{"compound": "Ga1 Hf1 Si1", "space_group": "Cmcm, orthorhombic", "method": "r2SCAN", "shear modulus [GPa]": 86.3, "Young's modulus [GPa]": 211, "Poisson ratio": 0.22, "density [g/cm³]": 9.07, "hydrostatic bulk modulus [GPa]": 124, "universal anisotropy index": 0.54}
{"compound": "La3 Li1 S7 Sn1", "space_group": "P6₃, hexagonal", "method": "r2SCAN", "shear modulus [GPa]": 26.2, "Young's modulus [GPa]": 68.1, "Poisson ratio": 0.30, "density [g/cm³]": 4.51, "hydrostatic bulk modulus [GPa]": 54.6, "universal anisotropy index": 1.7, "expt.": "density 4.631 g/cm³ (hexagonal, calculated from X-ray cell)"}